Simulation summary

* Mo2GaC MAX phase, +1% isotropic strain within the (0001) plane: PBEsol+DMFT highest long-lived on-site d-electron moment in the paramagnetic (PM) phase 0.105 Bohr magnetons, maximum instantaneous local moment of a d shell 1.746 Bohr magnetons, m*/m_band 1.096
* CuAgHgGeS3Te in P1, No. 1: DFT (PBEsol) volume 22.8 Å3/atom
* Sc2TiGeN in P4/mmm, No. 123: PET-OMat-S (machine-learned potential) wavenumber of the lowest-lying optical phonon at the Brillouin zone centre (negative if imaginary) 99.73 cm^-1
* CdMgS2 in Pmn21, No. 31, uniaxial strain ∥ [001]: +2.4%, transverse dimensions constant: r²SCAN-L strain energy 2.946 meV/atom, uniaxial stress (tension positive) 1.803 GPa